With r2SCAN, we obtain for Ti2TaIn (P4/mmm) a states at Fermi level with spin-orbit coupling of 0.70 per eV per atom.
Calculations on Nb14RuPt (Cmmm) with r2SCAN yield a states at Fermi level with spin-orbit coupling of 0.85 per eV per atom and a cohesive energy with spin-orbit coupling of 6.43 eV/atom.